Crystal  Space group  Case  Functional  E_vac − EF [eV]
NbW2Si6 (1 0 0)  C2/m  d_slab = 16.0 Å  optB88-vdW  4.48